DFT results

* amorphous In-Ga-Zn oxide (In:Ga:Zn = 3:2:1), Ga atom (neighbours O at 1.81, 1.88, 1.88 and 1.88 Å; nearest metal Ga at 2.92 Å), defect-free, quenched sample 2: HSE06 ΔSCF on r2SCAN geometries (remark: not checked against measurements; a learned potential made the glass) core-level Ga 2p binding-energy shift (relative to its element's mean in the defect-free film) -0.05 eV
* InGaZnO4 (P2/m), Zn on Ga's site, Ga and Zn ordered in rows, charge -1: r²SCAN (remark: such values missed their lab check) initial-state O 1s binding-energy shift from the perfect crystal (mean over 3 atoms 2.0 Å from the defect's centre, the lower in value of 2 sorts there) -0.73 eV, initial-state O 1s binding-energy shift from the perfect crystal (one atom 2.0 Å from the defect's centre, the higher in value of 2 sorts there) -0.59 eV, initial-state O 1s binding-energy shift from the perfect crystal (one atom 2.3 Å from the defect's centre) -0.86 eV
* bare Ir(111), C atom (in C14H17Ru; bonded to 3 C and Ru) of reacted Ru(EtCp)2 (split into C14H17Ru (on Ir) and H (on Ir)), coverage 0.98 per nm²: PBEsol ΔSCF on r2SCAN+rVV10 geometries (remark: not checked against measurements; other products may be lower) core-level C 1s binding-energy shift (relative to C bonded to 3 C and Ru in gaseous Ru(EtCp)2, after adding the adsorbate-free surface's work function) 0.37 eV
* clean TiN(100), reaction HfCl4 → HfCl3* + Cl* at a full inhibitor layer of butanal (bound by butanal → C4H7O* + ½ H2; 5.6 per nm²), A = 1.78 nm² per cell: r2SCAN+rVV10 (remark: an unconfirmed saddle; other bonds change too) reacting Hf-Cl distance at the transition state 3.52 Å, reacting Hf-Ti distance at the transition state 4.03 Å, reacting Cl-Ti distance at the transition state 2.74 Å
* H/Si(100)-(2×1) at one H per dimer atom, reaction Mo(MeCp)(CO)2(NO) → MoC8H7NO3* (in which the surface's Si-Si bond parts; Mo(MeCp)(CO)2(NO) = dicarbonyl(methylcyclopentadienyl)(nitrosyl)molybdenum), A = 1.18 nm² per cell: optB88-vdW//r2SCAN+rVV10 (remark: not checked against measurements; other bonds change too) reaction energy (from the separated reactants to the adsorbed products) -0.93 eV
* gas-phase reaction BHMe2 → BHMe + Me: PBE0-D3(BJ) (remark: not checked against measurements) bond dissociation enthalpy at 298 K 428.4 kJ/mol, reaction entropy at 298 K and 1 bar 154 J/(mol K)
* *Al(CH3)ClI → *AlClI + *CH3 on the Al-terminated (110) facet of Al3Ti: RPBE//rev-vdW-DF2 (remark: this method puts whole depositions too far uphill) reaction energy (each species adsorbed separately) 0.21 eV
* hydroxylated monoclinic ZrO2 (-111) surface with a bridging OH density of 4.5 nm⁻², reaction O-H* + Ru(tmm)(CO)3 → O-Ru(CO)3(tmm·H)* (Ru(tmm)(CO)3 = tricarbonyl(trimethylenemethane)ruthenium) at a full inhibitor layer of butanal (bound by butanal + H* → C4H9O*; 3.0 per nm²), A = 1.33 nm² per cell: HSE06-D3(BJ)//r2SCAN+rVV10 (remark: not checked against measurements; from a constrained structure, not a true saddle; the true top may be higher) transition-state energy (relative to the separated reactants) 1.06 eV, activation barrier (from the adsorbed state) 1.68 eV, shift of the transition-state energy by the inhibitor (inhibited less uninhibited surface, each at its best site) 0.87 eV